Simulation summary

amorphous SiO2 with 4.1 OH per nm², bis(ethylcyclopentadienyl)ruthenium adsorbed on a full inhibitor layer of 1,2,4-triazole (bound by triazole + OH* → C2H2N3* + H2O; 3.4 per nm²), less one molecule per cell,, 1.45 nm² cell by r2SCAN+rVV10 (remark: not checked against measurements; one patch of a glass that a learned potential made; the slab has a lower form) → molecular adsorption energy (negative if bound) -0.90 eV